amorphous In-Ga-Zn oxide (In:Ga:Zn = 5:1:6), O atom (bonded to 3 In; 3.65 Å from the defect) at interstitial H (charge +1; as a hydroxyl; nearest metals In at 2.6 Å, Zn at 2.7 Å, In at 2.8 Å, In at 2.8 Å and Ga at 2.9 Å) by r²SCAN (remark: such values missed their lab check; a learned potential made the glass) -> NQCC C_Q for ¹⁷O 5.00 MHz, η (EFG) 0.37
clean (0001) facet of hexagonal La2O3, band of the antisymmetric La-O stretch of O bonded to three La and Si (2 modes per cell) at the reacting site after the step SiMe3(NMe2) → SiMe3* + NMe2*, 1.2 nm² cell by r2SCAN+rVV10 (remark: not checked against measurements; the product may have lower forms; less sure, as it couples to atoms that were held) -> integrated IR absorption intensity per cell, polarised along the surface normal 0.8 km/mol
silylation channel of the gas-phase SnCl4 + Si2Cl6 reaction leading to Sn(SiCl3)Cl3 + SiCl4 by ωB97M-V//ωB97X-D3(BJ) (remark: not checked against measurements) -> Δ‡H at 298 K (singlet PES, referenced to separated reactants) 259.0 kJ/mol
H adatom on the Ni-terminated (100) facet of δ-Ni2Si, with lattice parameters b < a < c and 2.9 PF3 per nm² preadsorbed, 1.05 nm² cell by rev-vdW-DF2 -> q_ads (Bader) -0.22 e, adsorption-induced work function change 0.03 eV, highest-frequency harmonic mode of the adsorbate 1299 cm^-1
hexagonal GaN, Si_Ga–Mg_Ga center, charge 0, C1 symmetry, local vibrational mode: the 3rd highest of 9, mainly a stretch of N-Si by r²SCAN (remark: may lie within the host's longitudinal optical band) -> harmonic frequency 768 cm^-1, ω_harm (defect ²⁸Si → ³⁰Si) 763 cm^-1, harmonic LVM frequency for ¹⁵N instead of ¹⁴N at one nitrogen located 1.79 Å from the defect silicon 754 cm^-1
thermal ALD of TiSi2 on Si-terminated C54-TiSi2(111) from Ti(N(CH3)2)2Cl2, then SiH3Cl, doses: 10 Pa for 2 s then 100 Pa for 10 s, with 5 s purges by a mean-field microkinetic model on r2SCAN+rVV10//rev-vdW-DF2 (worse than guessing on published processes) (remark: this model missed its lab check; growth from the precursor alone may be false; the model has no sink for the precursor's carbon, so any that stays limits growth; some by-products' volatility is assumed; saturation is unsure, as dense layers rebuild the surface; no growth of TiSi2, with solid SiC favoured; that may be false, as this functional puts deposition too far uphill; the precursor alone deposits more if its residues can form a compound) -> net number of Si atoms deposited per unit area per cycle at 300 °C 0.00 atoms/nm², net number of Ti atoms deposited per unit area per cycle at 300 °C 0.00 atoms/nm², net number of Si atoms deposited per unit area per cycle at 400 °C 0.00 atoms/nm², net number of Ti atoms deposited per unit area per cycle at 400 °C 0.00 atoms/nm²
free-standing ZrO2 slab (parent phase: polar orthorhombic Pca21, orientation: (111), cation layers: 6), polar axis c, with 1 × (OH⁻ added on the positive face and H⁺ added on the negative face), doped with 2 N for O and 1 O vacancy per 46 Å² cell, dopants in the middle layers by one-shot HSE06 on r2SCAN+rVV10 orbitals and geometries (remark: not checked against measurements; the doped film is only metastable) -> energy to dissolve nitrogen, consuming NH3 and producing H2O 2.817 eV per N
erbium-doped HfO2 in the polar Pca2_1 phase, Er on 6.25% of cation sites with compensating V_O on 1.56% of O sites, (111) film at 0% biaxial strain, one quasi-random Hf30Er2O63 cell, uniform polarization reversal through the tetragonal structure by r2SCAN+rVV10 (remark: 4f levels left out) -> volume per cation site at the transition state 33.37 Å^3, computed band gap (at the transition state) 4.29 eV